## Hf₄ZrCu (110) (space group P4/mmm), 8.8 Å slab
PBEsol results
surface energy γ: 1.84 J m⁻²

## CsLiCu₂Br₄ (010) (space group I222), 12.5 Å slab
HSE06 results
surface energy γ: 0.06 J m⁻²

## ZrTiTe3 (space group P21/m), (010) surface, 3.8 Å film
HSE06 results
remark: doubtful: it includes the strain energy of another functional's geometry
surface energy γ: 0.43 J m⁻²

## half-Heusler ScPtSn (110), 4.5 Å slab
BEEF-vdW results
surface energy γ: 1.16 J m⁻²

## Ba₂CaS₃ (100) (space group Immm), 6.4 Å slab
r2SCAN results
surface energy γ: 0.86 J m⁻²

## Ta₃Ga₂N (001) (space group P4₁32), 5.2 Å slab
r2SCAN results
surface energy γ: 2.35 J m⁻²

## K2MgGeS4 (space group C2), (100) surface, 3.5 Å film
r2SCAN results
surface energy γ: 0.36 J m⁻²

## TaWGe₂Si₂ (110) (space group P4/mmm), 11.6 Å slab
HSE06 results
remark: doubtful: it includes the strain energy of another functional's geometry
surface energy γ: 2.22 J m⁻²

## KCdSbCl₆ (112̄0) (space group P312), 6.8 Å slab
N12 results
remark: doubtful: it includes the strain energy of another functional's geometry
surface energy γ: 0.05 J m⁻²

## Ca4FeO5 (space group I4/m), (100) surface, 3.7 Å film
PBEsol results
surface energy γ: 0.90 J m⁻²

## CdO (space group Pm-3n), (110) surface, 8.8 Å film
r2SCAN results
surface energy γ: 0.58 J m⁻²
experimental value: CdO (Fm-3m): mean surface energy 0.5 J/m² (rough surface enthalpy from heat of dissolution of powder, heat of solution calorimetry)

## MnFe2Ni3 (space group C2/m), (100) surface, 7.4 Å film
MEAM (force field) results
surface energy γ: 2.09 J m⁻²

## Fe₂MnGeN (100) (space group I4/mcm), 7.7 Å slab
MACE-MPA-0 (machine-learned potential) results
remark: not the ground state
surface energy γ: 1.33 J m⁻²

## Ti₃SiC (001) (space group Pnma), 5.9 Å slab
r2SCAN results
surface energy γ: 2.46 J m⁻²

## ScHfIrCo (space group F-43m), (110) surface, 9.0 Å film
r2SCAN results
surface energy γ: 2.02 J m⁻²

## PtNi₂Cu₃ (112̄0) (space group P3m1), 3.9 Å slab
PBEsol results
surface energy γ: 2.20 J m⁻²

## Mg₂Cd₃Te₅ (100) (space group Imm2), 9.2 Å slab
HSE06 results
surface energy γ: 0.27 J m⁻²

## CsKS (100) (space group P4/nmm), 7.6 Å slab
HSE06 results
surface energy γ: 0.25 J m⁻²

## RhAuCuZn (space group F-43m), (110) surface, 4.3 Å film
r2SCAN results
surface energy γ: 1.45 J m⁻²

## Sc₅As₄Se (110) (space group I4/m), 6.0 Å slab
r2SCAN results
surface energy γ: 1.26 J m⁻²

## Sc₃SbSe₂ (010) (space group C2/c), 17.6 Å slab
MACE-MPA-0 (machine-learned potential) results
surface energy γ: 0.74 J m⁻²

## CaPdIn₂ (001) (space group Cmcm), 3.9 Å slab
vdW-DF2 results
remark: doubtful: it includes the strain energy of another functional's geometry
surface energy γ: 0.67 J m⁻²

## SrPd₅Bi₂ (001) (space group Immm), 17.2 Å slab
HSE06 results
remark: doubtful: it includes the strain energy of another functional's geometry
surface energy γ: 0.95 J m⁻²

## RhNiCuZn (110) (space group F4̄3m), 10.2 Å slab
r2SCAN results
remark: doubtful: the cells may be in different spin or electronic states, so their differences needn't come from the stated change
surface energy γ: 1.88 J m⁻²

## Ti4SiBi2 (space group I4/mcm), (101) surface, 6.6 Å film
HSE06 results
remark: doubtful: it includes the strain energy of another functional's geometry
surface energy γ: 1.45 J m⁻²

## PtAuGa2 (space group Pmc21), (110) surface, 9.3 Å film
HSE06 results
remark: doubtful: it includes the strain energy of another functional's geometry
surface energy γ: 1.00 J m⁻²

## HfZr₅In₄ (110) (space group P4/mmm), 8.8 Å slab
PET-OMat-S (machine-learned potential) results
surface energy γ: 1.26 J m⁻²

## ZrPtGe (001) (space group Pnma), 11.5 Å slab
HSE06 results
remark: doubtful: it includes the strain energy of another functional's geometry
surface energy γ: 2.38 J m⁻²

## Au₂GeBi₂ (001) (space group P1̄), 9.0 Å slab
LDA results
remark: doubtful: it includes the strain energy of another functional's geometry
surface energy γ: 0.81 J m⁻²

## Cs₂CaClI₃ (010) (space group Immm), 9.1 Å slab
SG4 results
remark: doubtful: it includes the strain energy of another functional's geometry
surface energy γ: 0.12 J m⁻²

## Sc₃PtGa₅ (101̄0) (space group P6̄2m), 5.7 Å slab
PBEsol results
surface energy γ: 1.68 J m⁻²

## CaPtSi (010) (space group Pnma), 6.5 Å slab
SevenNet-l3i5 (machine-learned potential) results
surface energy γ: 0.81 J m⁻²